Calculated properties

| crystal | space group | system | functional | result |
|---|---|---|---|---|
| monoclinic Sn2MnTe4(100) slab | C2/m, no. 12 | slab thickness = 13.5 Å | DFT-HSE06 | DOS near E_F (about ±0.2 eV) 0.297 states/eV per atom; spin polarization around the Fermi energy 22.22 %; largest on-site spin moment 4.322 μ_B |
| orthorhombic Fr2TeS2(110) slab | Cmc21, no. 36 | slab thickness = 6.4 Å | DFT-HSE06 | calculated min. direct gap 2.674 eV |